First-principles data

| Crystal | Symmetry | System | Method | Remark | Frequency below which phonons contribute 50% of κ_L [THz] | Mean free path below which phonons carry 50% of the heat [nm] |
|---|---|---|---|---|---|---|
| ZnTe | - | Sb_Zn center, defect charge +1, conc. 1E20 cm-3, temp. 300 K, relaxation-time approx., w/o free-carrier scattering | r2SCAN + T-matrix and Boltzmann transport | this method missed its lab check on dopants that give free carriers; the defect's scattering is probably a little low | 1.6 | 67 |
| zinc-blende GeSi | F-43m | Ir on Ge's site, ordered model, neutral, 1 unpaired electron, 1e20 defects/cm³, 300 K, relaxation-time approximation | HSE06 (partly with r2SCAN force constants) + T-matrix and Boltzmann transport | the same calculation in r2SCAN missed its lab check; leaves out scattering by the defect's spin or reorientation; from a small supercell, whose images affect the defect strongly; the real, disordered material conducts heat much less well | 2.8 | 72 |
| zinc-blende SiC | - | Fe_Si center, within the relaxation time approximation at 300 K, 1 × 10^20 defects per cm^3, each with charge +2 and 2 unpaired electrons, no scattering by free carriers | HSE06 (partly with r2SCAN force constants) + T-matrix and Boltzmann transport | the same calculation in r2SCAN missed its lab check on dopants that give free carriers; the defect's scattering is probably a little low; leaves out scattering by the defect's spin or reorientation; may not be converged in the phonon mesh; from a small supercell, whose images affect the defect strongly | 2.7 | 1200 |